[r2SCAN] Tm-Rh-In compound Tm₄RhIn in F4̄3m, no. 216 (remark: 4f moments left out): net magnetic moment = 0.00 μB/atom